According to vdW-DF2, ClF$_{3}$ on an otherwise clean W(110) surface (coverage 0.88 per nm², reacted: split into Cl (on W) and 3 × F (on W), 3 Cl-F bonds opened) (remark: the same calculation in r2SCAN+rVV10 missed its lab check) has a ΔE$_{ads}$, reactive, from the gas phase (exothermic < 0) of -12.39 eV.

According to HSE06-D3//r2SCAN+rVV10, TiCl$_{4}$ adsorbed on fluorinated bixbyite In$_{2}$O$_{3}$(111) with 10.1 F per nm² (coverage 0.56 per nm², reacted: TiFCl4 (with F from the surface, on In and O)) (remark: not checked against measurements; one of several forms of this termination; other products may be lower) has a ΔE$_{ads}$, reactive, from the gas phase (exothermic < 0) of -2.01 eV.